r2SCAN molecular dynamics run on monoclinic HfO2(-111), initially bare, with O replaced by 2 Br at 0.8 per nm², recoil ejection of HfBr from the surface, whole HfBr group kicked away from the surface along its normal, ligands shared with neighbours included, 6 Hf-O and 1 Br-Hf surface bonds, Hf 2.67 Å below the topmost atom, 1.31 nm² slab cell at 0 K (remark: not checked against measurements) finished: outward kinetic energy left to the HfBrO2 once it has escaped (estimated after a recoil of 30.61 eV) = 11.60 eV